First-principles data

Calculations on spinel Co3Se4 with r2SCAN meta-GGA (remark: the magnetic order is undecided) yield a maximum on-site magnetic moment of 2.04 μB and a spontaneous magnetization of 0.00 T.
With r2SCAN meta-GGA, we obtain for RhF2 (P21/c) a maximum on-site magnetic moment of 0.71 μB, a spontaneous magnetization of 0.00 T and a magnetic energy difference ΔE = E_other − E_FM (lowest-energy other order) of -9 meV per magnetic atom.
With r2SCAN meta-GGA, we obtain for the yttrium molybdenum oxide Y2MoO5 (No. 87) a maximum on-site magnetic moment of 0.32 μB, a spontaneous magnetization of 0.00 T and a magnetic energy difference ΔE = E_other − E_FM (lowest-energy other order) of -23 meV per magnetic atom.
With r2SCAN+rVV10, we obtain for the vanadium silver arsenide VAg2As2 (No. 12) (remark: the magnetic order is undecided) a maximum on-site magnetic moment of 0.54 μB, a spontaneous magnetization of 0.01 T, an absolute spin polarisation at the Fermi level of 7 % and a magnetic energy difference ΔE = E_other − E_FM (lowest-energy other order) of 0.0 meV per magnetic atom.
With r2SCAN meta-GGA, we obtain for the iron silicide Fe3Si (No. 223) a maximum on-site magnetic moment of 2.64 μB, a spontaneous magnetization of 1.91 T, an absolute spin polarisation at the Fermi level of 12 % and a magnetic energy difference ΔE = E_other − E_FM (lowest-energy other order) of 175 meV per magnetic atom. In experiments on Fe3Si (Cu2MnAl type, Fm-3m), the ordered moment is 2.15 μB (for Fe, Fe II site). In experiments on Fe3Si (Fm-3m), the saturation magnetisation is 1.24 T.
With r2SCAN meta-GGA, we obtain for intermetallic Ni5Rh6Be5 (No. 123) (remark: the magnetic order is undecided) a maximum on-site magnetic moment of 0.88 μB, a spontaneous magnetization of 0.00 T, an absolute spin polarisation at the Fermi level of 0.00 % and a magnetic energy difference ΔE = E_other − E_FM (lowest-energy other order) of -1 meV per magnetic atom.
Calculations on Co2MnSiO6 (P-1) with r2SCAN+U (remark: the magnetic order is undecided) yield a maximum on-site magnetic moment of 2.81 μB, a spontaneous magnetization of 0.00 T and a magnetic energy difference ΔE = E_other − E_FM (lowest-energy other order) of -2 meV per magnetic atom.
Calculations on the chromium tin sulfide Cr2Sn2S5 (No. 13) with HSE06+D3 yield a maximum on-site magnetic moment of 2.80 μB, a spontaneous magnetization of 0.00 T and a magnetic energy difference ΔE = E_other − E_FM (lowest-energy other order) of -2 meV per magnetic atom.